Simulation summary

vdW-DF3-opt1 gives a Se substitutional on Ir in pyrite iridium oxide (x_Se = 25%) a density of states within about 0.4 eV of the Fermi energy of 0.551 states/eV per atom.